First-principles data

FeRh2In3 (P4/mmm)
functional: SCAN
remark: not the ground state
total magnetic moment per atom: 0.37 Bohr magnetons per atom

trigonal V2ErRb3O8 (P-3m1), (11-20) biaxial strain, ε = -1.2%
functional: PBEsol
remark: not the ground state
total magnetic moment per atom: 0.21 Bohr magnetons per atom